Computed values

r²SCAN+U predicts that a configurationally random alloy of LaTi0.5Y0.5O3 in Pnma, no. 62 has a mean separation between nearest-neighbor titanium and oxygen atoms of 2.09 angstrom and a mean separation between nearest-neighbor yttrium and oxygen atoms of 2.23 angstrom.